Computed values

When the K$_2$SnTe$_2$(110) surface (Cmc2$_1$, No. 36) is calculated with r²SCAN+rVV10 (remark: perhaps lowered by a distortion), the surface energy is 0.32 J/m2. We ran r²SCAN on the (001) surface of Ba3Lu2O5Te (P4/mmm) (remark: may be polar) and found that its surface energy is 1.41 J/m2. When the La$_3$O$_6$Y(110) surface (Ia$\bar{3}$, No. 206) is calculated with r²SCAN, the surface energy is 0.96 J/m2. We ran r²SCAN+rVV10 on the (100) surface of Mn3Fe (Immm) and found that its surface energy is 2.13 J/m2. We ran r²SCAN on the ordered Ta$_{0.5}$Nb$_{0.5}$O$_2$(101) surface (I4$_1$, No. 80) (remark: may be polar) and found that its surface energy is 1.25 J/m2. We ran r²SCAN on the Cu$_8$S$_6$Si(001) surface (Pmn2$_1$, No. 31) and found that its surface energy is 0.31 J/m2. We ran r²SCAN on the (210) surface of TaCoP (Pnma) and found that its surface energy is 1.96 J/m2. When the Ge$_2$InNi$_3$(0001) surface (P6/mmm, No. 191) (non-spin-polarized) is calculated with r²SCAN, the surface energy is 1.30 J/m2.